Calculated properties

Formula, Symmetry, Case, Method, Remark, Result
rutile MgF2, P42/mnm, "Se on F's site, in the growth that favours it most, with chemical potentials relative to the elements of 0 eV for Se and -4.27 eV for F", r2SCAN with HSE06 band edges, an unsure finite-size correction; not checked against measurements, formation energy E_f of the defect with charge +5 for a Fermi level at the top of the valence band -6.76 eV; formation energy E_f of the defect with charge +4 for a Fermi level at the top of the valence band -6.52 eV; formation energy E_f of the defect with charge +3 for a Fermi level at the top of the valence band -5.68 eV; formation energy E_f of the defect with charge +2 for a Fermi level at the top of the valence band -2.96 eV
monoclinic HfO₂, -, "W on the Hf site paired with Si on the Hf site, charge -1, spin 1/2, about C1 symmetry, nucleus: O with 1 Si at 1.68 Å and 2 Hf at 2.10 to 2.18 Å, 3.75 Å from the atom with the most spin", DD-PBE0 on HSE06 geometries, may be spin-contaminated, isotropic hyperfine parameter a for ¹⁷O 44.9 MHz; ¹⁷O anisotropic HFCC A_aniso (A∥ = A_iso + 2A_aniso) 8.93 MHz; e²qQ/h for ¹⁷O -2.94 MHz; net spin within the atom's Voronoi cell -0.050 electrons
reaction CH4* → CH3* + H* on Si-terminated MnP-type RhSi(011) (axes b < a < c) precovered with 8.8 CH3 per nm², -, supercell area of 1.58 nm², rev-vdW-DF2, "this method missed its lab check on clean surfaces' barriers; the layer rearranges into a lower form than its reference; the layer has a lower arrangement that the search missed; the barrier may be too high, as the path starts above the reactants' lowest state; counts from the reactant's rearranged layer; the top may be too high, as its layer is in a higher form than the reactant's; the search may have missed a lower arrangement of the layer; the barrier may be too low, as DFT didn't follow the whole path", "forward barrier E_a,fwd, referenced to the adsorbed reactant 1.91 eV"
AlRh, "Pm3̄m, cubic", "vacancy-mediated migration of Ti, substitutional on the Rh site, paired with a Rh vacancy, chemical potentials limited by the elemental phases or spontaneous vacancy formation, competing compounds neglected", optB86b-vdW on r2SCAN geometries, the same calculation in r2SCAN missed its lab check; an upper bound; diffusion in real samples may be far faster, "E_a for diffusion, equilibrium c_v, Rh-rich 5.03 eV; E_a for diffusion, equilibrium c_v, Al-rich 3.29 eV"
a-InZnO (In:Zn = 1:2), -, "In atom (bonded to 6 O at 2.12 to 2.53 Å), melt-quench model no. 3, without defects", DFT-r2SCAN, "such values missed their lab check, which had only other elements; a learned potential made the glass", ¹¹⁵In quadrupolar coupling constant C_Q 159 MHz; quadrupolar asymmetry parameter η_Q 0.23
"product complex (PC) for WCl₄F + HF → WCl₃F₂ + HCl (protolysis, gas phase)", -, spin-1/2 state, ωB97X-D3(BJ), -, entropy relative to the separated reactants at 298 K and 1 bar -127.7 J/(mol K); q_Hirshfeld (first reactant fragment) 0.01 e; total spin population on the atoms of the first reactant 1.00
diamond (C), -, "Fe on a lattice site, charge -1, spin 1/2, about C3v symmetry, nucleus: Fe with 4 C at 1.75 Å, part of the defect and with the most spin", DFT-HSE06, "transition-metal guests' couplings missed their lab check; the orbital term is left out, and may be large", smallest-magnitude eigenvalue of the iron-57 hyperfine A-tensor -22.6 MHz; ⁵⁷Fe hyperfine principal value of intermediate magnitude -22.6 MHz; largest-magnitude principal component of A(⁵⁷Fe) 44.0 MHz; core-polarization contribution to the ⁵⁷Fe isotropic hyperfine coupling constant -17.7 MHz
gaseous CuCl(PH3), -, name: chloro(phosphine)copper, binary-encounter-Bethe (BEB) theory on G0W0 levels//ωB97X-D3(BJ), not checked against measurements, Maxwellian electron-impact ionization rate coefficient at T_e = 2 eV 3.6e-16 m³/s; Maxwellian electron-impact ionization rate coefficient at T_e = 3 eV 2.7e-15 m³/s; Maxwellian electron-impact ionization rate coefficient at T_e = 5 eV 1.6e-14 m³/s; Maxwellian electron-impact ionization rate coefficient at T_e = 10 eV 7.8e-14 m³/s
a-SiO₂ (4.1 OH/nm²), -, "loss peak (mostly the O-H stretch of hydrogen-bonded OH bonded to Si) in the infrared difference spectrum (after less before, reacting groups only, field normal to the surface, 20 cm-1 line width) of the step O-H* + O-HfI3* → (O)2HfI2* + HI (earlier: HfI4 binds at O-H and loses I as HI), 1.5 nm² surface cell", r2SCAN+rVV10, "not checked against measurements; one small patch, and a learned potential made the glass; the product may have lower forms", "lost infrared intensity, normalised to one cell and quoted for a single line of matching height 25 km/mol"
the reaction Ru(C6H6)(chd)* → Ru(chd)* + C6H6* on Al-terminated RuAl(100) precovered with 16.1 H per nm², -, "1.61 nm² cell, chd: 1,3-cyclohexadiene", r2SCAN+rVV10//rev-vdW-DF2, the same calculation in rev-vdW-DF2 missed its lab check on clean surfaces' barriers; any barrier to entering the layer is left out; DFT didn't follow the whole path, E_TS relative to the gas-phase reactant -0.72 eV
free-standing (001) slab of monoclinic (P21/c) ZrO₂ with 6 cation layers, -, "2×1 surface cell, unpassivated surfaces, 2 Y_Zr and 1 V_O per 54 Å² supercell, dopants in the central layers of the slab", r2SCAN+rVV10, not checked against measurements; the doped film is only metastable, energy to dissolve bixbyite Y₂O₃ in the host and precipitate monoclinic ZrO₂ 0.470 eV per Y; magnitude of the doping-induced change in the vacuum-level step 0.06 eV
mono-F-terminated Si(100)-(2×1) (one F bonded to each dimer atom), -, "etch step (*Si)SiF3 + Br(g) → *Si• + SiBrF3(g) (Br• breaking the last Si-Si back bond; once the site has reacted with 2 F2), 1.18 nm² supercell", HSE06-D3(BJ)//r2SCAN+rVV10, this method missed its lab check on barriers; a barrierless path may exist; its electronic state is in doubt; semilocal DFT tends to lower or remove radicals' barriers; without the halogen atom's spin-orbit coupling, "relative energy of the transition state, with the separated reactants as zero 0.40 eV"
perovskite SrZrO₃ supercell of 8 formula units with 2 Zr replaced by Ga and 1 O removed, -, "lowest-energy ordering among those sampled, stress-free, SG Amm2, pseudocubic lattice parameters ordered a ≤ b ≤ c", DFT (LDA), the same calculation in PBEsol on the r2SCAN+rVV10 structure missed its lab check; its symmetry isn't settled, a-axis high-frequency permittivity ε_∞ 4.56; clamped-ion permittivity along the b axis 4.56; optical dielectric constant along the c axis 4.45
InP, P63mc, "wurtzite structure, in tension along [10-10], other stresses relaxed", DFT-r2SCAN, on a coarse k-mesh that may miss the band edges, band-gap energy at the highest point of the r2SCAN stress–strain curve 0.19 eV
anatase TiO₂, "I4₁/amd, tetragonal", "Co on the Ti site, overall spin moment 3 μB when the defect charge is 0, 4 μB when it is -1, metastable arrangement when it is 0", HISS, the same atoms are lower as another defect; such values missed their lab check, "E_em for electron capture at q = 0 (vertical, if radiative) 2.25 eV; E_abs for electron photoemission to the conduction band from q = -1 (vertical) 4.43 eV"
β-Si₃N₄, -, "C on the Si site paired with B on the Si site, overall spin moment 2 μB when the defect charge is +1, 1 μB when it is 0, metastable arrangement when it is +1", DFT-r2SCAN, one charge would lose its carrier to a band; such values missed their lab check, "effective phonon energy at charge +1, +1/0 configuration coordinate 44 meV; reorganisation energy λ for q = 0, starting at the q = +1 equilibrium geometry 0.77 eV; mean number of phonons emitted (Huang–Rhys factor) on relaxing in charge state 0 from the charge +1 geometry 10; effective phonon energy at charge 0, +1/0 configuration coordinate 66 meV; spectral width of the emission at T = 0 K (e⁻ capture, initial q = +1) 0.63 eV"